DFT results

When hexagonal Ir₃EuB₂ (P6/mmm) is calculated with PBEsol, the C13 is 164.9 GPa, the C33 is 442.4 GPa, the C44 is 139.0 GPa, the largest local magnetic moment (spin contribution) is 6.656 Bohr magnetons, the Poisson's ratio (Hill) is 0.269 and the v_L (polycrystal) is 5.272 km s⁻¹.
We ran MS-PBEl on YScV2O8 (I-4) (-1.5% biaxial strain in the (001) plane) and found that its elastic strain energy is 5.124 meV per atom and its ⟨σ_∥⟩ (tension positive) is -4.518 GPa.